Simulation summary

Q: What does DFT (r2SCAN) give for an O dangling bond (backed by one Si) near the interface of SiO2 on Si(001) (model 3) (5.4 Å into the amorphous SiO2 from interface 1) (remark: one site in one model; shallow levels aren't counted)?
A: The stable charge across the gap of Si is -1 e.